Simulation summary

| crystal | functional | result |
|---|---|---|
| vanadium on W's site in free-standing monolayer WSe2 (2H) under 2% biaxial compression | r2SCAN+rVV10 | thermodynamically stable charge state with the Fermi level at mid-gap -1 e |
| Te_Se in free-standing monolayer GaSe | dielectric-dependent range-separated hybrid r2SCAN | thermodynamically stable charge state with the Fermi level at mid-gap 0.00 e; sole thermodynamically stable charge 0.00 e |